Computed values

According to r2SCAN+rVV10, a Zr atom (in C7H11NZr; bonded to N and 5 C, and to 3 O of the surface) of the adsorbed product of the step O-H* + O-Zr(C5H5)(NMe2)2* → (O)2Zr(C5H5)(NMe2)* + HNMe2 (earlier: ZrCp(NMe2)3 binds at O-H and loses NMe2 as HNMe2) on ZrO₂(1̄11) (monoclinic, hydroxylated, bridging OH at 4.5 nm⁻²) (coverage 0.75 per nm²) (remark: the product may have lower forms) has a d(Zr–N) of 2.23 Å, a shortest Zr-C bond distance of 2.54 Å, a longest Zr-C bond distance of 2.58 Å, a shortest Zr(adsorbate)–O(surface) bond length of 1.95 Å, a max. Zr-O bond length (adsorbate-substrate) of 2.53 Å and a height h above the top non-H atom of the adsorbate-free slab of 1.1 Å.